First-principles data

| Crystal | Symmetry | Case | Functional | Remark | Result |
|---|---|---|---|---|---|
| amorphous In-Ga oxide (In:Ga = 3:1) | - | O atom (bonded to 4 In; 3.85 Å from the defect) at an O vacancy (charge +2; the missing O was bonded to 2 In and 2 Ga; nearest metals In at 2.2 Å, Ga at 2.4 Å, In at 2.5 Å, Ga at 2.6 Å and Ga at 3.4 Å) | HSE06 on r²SCAN geometries | such values missed their lab check; a learned potential made the glass; includes a lasting rearrangement of the glass | C_Q(¹⁷O) -1.62 MHz |
| amorphous In-Ga-Zn oxide (In:Ga:Zn = 1:4:1) | - | O atom (bonded to 3 Ga at 1.85 to 1.94 Å), defect-free, quenched sample 1 | HSE06 on r²SCAN geometries | such values missed their lab check; a learned potential made the glass | C_Q(¹⁷O) 5.25 MHz |
| magnesia (MgO) | - | Cuᵢ center, charge state +1 | hybrid DFT (HSE06) | - | Cu–O interatomic distance (4 closest O neighbours) 1.94 Å; Cu–Mg interatomic distance (4 closest Mg neighbours) 2.18 Å |
| bare monoclinic ZrO₂(1̄11) substrate | - | ordered monolayer of the carboxylic acid C9H18O2 (R-COOH → RCOO* + H*, R = octyl, H* on a surface anion), packing density 2.25 molecules/nm², 1 per supercell | optB88-vdW on rev-vdW-DF2 geometries | not checked against measurements | per-molecule reaction energy ΔE_r (from the uncoated surface and gaseous reactant, ΔE_r < 0 favorable) -3.36 eV |
| [010](301) symmetrical tilt boundary in β-tin | - | - | DFT (r2SCAN) | not checked against measurements; r2SCAN puts another bulk phase lower; the work of separation may be too high; may depend on the cell's size | W_sep 0.86 J m⁻² |
| random fcc Cu₀.₆₆₇Zn₀.₃₃₃ alloy sheared on (111) by half of 1/6[112̄] | - | no solute enrichment or depletion | DFT (r2SCAN) | rough | out-of-plane expansion at the fault 0.04 Å |
| InGaZnO₄ quenched into the amorphous state at 270 K ps⁻¹ | - | Ga atom (bonded to 4 O; to 5 O without the defect; 2.37 Å from the defect) at interstitial H (charge -1; as H on metal; nearest metals Zn at 1.6 Å, Ga at 2.4 Å, Ga at 2.6 Å, Zn at 3.3 Å and Zn at 3.4 Å) | DFT (r2SCAN) | such values missed their lab check; a learned potential made the glass; usually not the lowest form at this charge; includes a lasting rearrangement of the glass | C_Q(⁷¹Ga) -20.4 MHz; asymmetry parameter η of the electric field gradient tensor 0.86 |
| gas-phase reaction Rh(EtCp)(CO)2 + NH3 → Rh(NH2)(CO)2 + EtCpH | - | - | PBE0-D3(BJ) | not checked against measurements | reaction enthalpy ΔH_r at T = 298 K 181.7 kJ mol⁻¹; entropy of reaction, ΔS_rxn (T = 298 K, P = 1 bar) 40 J/(mol K) |
| tricarbonyl(1,3-cyclohexadiene)ruthenium adsorbed on bare β-Mo2N(001) | - | undissociated, 0.69 molecules/nm² | r²SCAN+rVV10 | the surface is metastable, as it has a lower form; at best metastable, as a reacted form is lower in r2SCAN+rVV10 | shortest C(adsorbate)-Mo(surface) bond length 2.16 Å; shortest O(adsorbate)-Mo(surface) bond length 2.13 Å; largest Δd(C-O) on adsorption 0.187 Å; largest Δd(Ru-C) on adsorption 0.100 Å; largest C-C bond length change upon adsorption -0.026 Å |
| SnCl₄ on Ru(0001) bearing a (2×2) quarter layer of O at hcp sites | - | coverage 0.99 per nm², reacted: split into SnCl3 (on O and Ru) and Cl (on Ru), 1 Sn-Cl bond opened | r²SCAN+rVV10 | not checked against measurements | energy of reactive adsorption from the gas phase, negative for exothermic adsorption -3.99 eV |
| otherwise uncovered silicon (001) surface with 2×1 periodicity | - | reaction BH2* → BH* + H* (decomposition of an adsorbed fragment; the group's H moves to a surface Si atom that is three or more bonds from its site, and its B atom bonds to a surface Si atom that is two bonds from its site) at neighbouring atoms of two dimers in one row (Si-BH2 and Si-H), 2.36 nm² supercell | transition-state theory on r²SCAN+rVV10 | this method missed its lab check on barriers; a state with two lone dangling bonds may have a lower, spin-polarized form; the reference surface isn't in its lowest form; the surface rearranged as it relaxed | log k (base 10, s⁻¹), 400 °C 3.5; log k (base 10, s⁻¹), 600 °C 5.7; log k (base 10, s⁻¹), 800 °C 7.1; log k (base 10, s⁻¹), 1000 °C 8.1 |
| antipolar o-Hf₀.₅Zr₀.₅O₂ (Pbca) with 6.25% Pb cation substitution compensated by 3.12% vacancies on the O sublattice | - | no applied stress, one SQS realization with cell contents Hf₁₅Zr₁₅Pb₂O₆₂ | r²SCAN+rVV10 | not checked against measurements | shortest axis of the pseudocubic unit cell 4.997 Å; intermediate pseudo-cubic cell parameter 5.106 Å; longest edge of the pseudocubic cell 5.268 Å |
| gaseous SiH2(OMe2) | - | name: (dimethyl ether)dihydridosilicon | CCSD(T)//ωB97X-D3(BJ) | not checked against measurements | vertical ionization energy 7.67 eV; adiabatic IP 6.88 eV; adiabatic electron affinity EA_ad (anion fragments into a weakly bound complex) 0.46 eV; anion vertical detachment energy (anion consists of loosely bound fragments) 1.28 eV |
| gas-phase dissociation AlMe2(dmp) → AlMe2 + dmp | - | dmp: 3-dimethylaminopropyl | r²SCAN-D4//ωB97X-D3(BJ) | not checked against measurements | BDE(0 K) 4.07 eV |
| dried non-crystalline SiO₂ with strained, surface-exposed Si and free OH at an areal density of 1.4 nm⁻² | - | C atom (in C4H10N; bonded to 2 H, N and C; one of 2 alike) of reacted SiH2(NEt2)2 (split into C4H12NSi (on O) and C4H10N (on Si)), surface coverage 0.69 nm⁻² | HSE06 ΔSCF on r²SCAN+rVV10 geometries | not checked against measurements; one small patch, and a learned potential made the glass; the surface is metastable, as it has a lower form; other products may be lower | core-level C 1s binding-energy shift (relative to C bonded to 2 H, N and C in gaseous SiH2(NEt2)2) 0.03 eV |
| La7Ir3 | P63mc | r2SCAN structure | r²SCAN + Boltzmann transport with a constant relaxation time | this method missed its lab check on Hall coefficients for a constant mean free path | ordinary R_H (B ∥ a, B → 0, 295 K) 5.99 ×10⁻¹⁰ m³/C; low-field ordinary Hall coeff. (295 K, B ∥ c, n-type negative) 7.63 ×10⁻¹⁰ m³/C; direction-averaged ordinary low-field Hall coefficient R_H at 295 K (negative for electrons) 6.54 ×10⁻¹⁰ m³/C |
| Ruddlesden–Popper (RP) compound Sr₃Ti₂O₇ | - | (001) film at +3% biaxial strain, space group Cmc21 | r²SCAN+rVV10 | not checked against measurements | strain energy referenced to the fully relaxed, stress-free cell 218.5 meV per formula unit; ½(σ_11 + σ_22) in the film plane (positive when tensile) 6.2 GPa |
| diffusion of the Co vacancy along the coincidence interface of Si-terminated CoSi2(111) with β-Si3N4(0001) | - | 4:1 coincidence cell, rotation angle 0°, Si₃N₄ strained by -1.2% and -1.2% | DFT (r2SCAN) | this method missed its lab check; an idealized interface | E_seg relative to the same defect in bulk CoSi₂ (negative = bound) -0.85 eV |
| Pt₅TlP | P4/mmm | relaxed using the r2SCAN functional | HSE06 + Boltzmann transport with a constant mean free path | not checked against measurements | transverse orbital magnetoresistance Δρ/ρ at Bλ = 100 T nm (averaged over three axes) 1.2 %; transverse orbital magnetoresistance Δρ/ρ at Bλ = 1000 T nm (averaged over three axes) 44 %; longitudinal orbital magnetoresistance Δρ/ρ at Bℓ = 100 T nm, averaged over three axes 0.32 %; longitudinal orbital magnetoresistance Δρ/ρ at Bℓ = 1000 T nm, averaged over three axes 9.2 % |
| amorphous mixed oxide of indium, gallium and zinc in the atomic proportions 1:2:1 | - | O atom (neighbours Zn at 1.91 Å (which has 4 O), Ga at 1.94 Å (4 O), Zn at 2.14 Å (5 O), In at 2.15 Å (6 O); 3.27 Å from the defect) at an O vacancy holding two H (charge +1; as H2; the missing O was bonded to 1 In, 1 Ga and 1 Zn; nearest metals Ga at 2.0 Å, Zn at 2.0 Å, In at 2.9 Å, Ga at 3.1 Å and Ga at 3.2 Å) | HSE06 on r²SCAN geometries | a learned potential made the glass; this form is never the stable one in HSE06 | atomic s spin population ρ_s in the PAW sphere 0.003 electrons; p-orbital spin population in the atom's PAW sphere 0.037 electrons |
| an intermediate of the gas-phase ligand exchange MoO2Cl2 + AlH3 → MoH(O)2Cl + AlH2Cl | - | singlet, with both the old and the new bonds | PBE0-D3(BJ)//ωB97X-D3(BJ) | not checked against measurements | enthalpy relative to the separated reactants at 298 K -95.8 kJ mol⁻¹ |
| trinickel silicide (Ni₃Si) | Pm3̄m | off-center N on the Si site | RPBE + defect scattering theory | not checked against measurements; another form has nearly the same energy | Δρ_0/c in the dilute limit 59.1 μΩ cm per at.% |
| bare Cu(100) surface | - | ordered monolayer of the phosphonic acid C12H27O3P (R-PO(OH)2 → RPO3H* + ½ H2, R = dodecyl), packing density 3.94 molecules/nm², 1 per supercell | rev-vdW-DF2 | this kind of calculation missed its lab check; such changes were mostly too negative | overlayer-induced change in work function ΔW -1.40 eV |
| the reaction Mo(N(CH3)2)4* + H* → Mo(N(CH3)2)3* + HN(CH3)2* on Si-terminated tetragonal MoSi2(112) | - | - | harmonic transition-state theory on r²SCAN+rVV10//rev-vdW-DF2 | the same calculation in rev-vdW-DF2 missed its lab check on barriers; the path may rise further; only an estimate, as no saddle converged | log10 of the forward reaction rate per site in s⁻¹ at unit coverages and 200 °C 2.4; log10 of the forward reaction rate per site in s⁻¹ at unit coverages and 300 °C 3.8; log10 of the forward reaction rate per site in s⁻¹ at unit coverages and 400 °C 4.8; log10 of the backward rate constant in site⁻¹ s⁻¹ at 300 °C and unit coverages -24.9 |